{"formula": "layered hexagonal (held flat) AlN with Y on 33.3% of the cation sites", "case": "clamped to the wurtzite phase's (0001) plane at +1% biaxial strain, one quasi-random Al32Y16N48 cell", "xc": "HSE06 on r2SCAN+rVV10 geometries", "remark": "not checked against measurements", "film energy relative to the wurtzite-type film [meV per formula unit]": 276.0}
{"formula": "(Mg, Zr) co-doped layered hexagonal AlN with 16.7% Mg and 16.7% Zr on the cation sites, layers held flat", "case": "ε_xx = ε_yy = +2% referred to the wurtzite phase's (0001) plane, one SQS realization, Al₃₂Mg₈Zr₈N₄₈", "xc": "r2SCAN meta-GGA", "remark": "not checked against measurements", "film energy relative to the wurtzite-type film [meV per formula unit]": 148.2}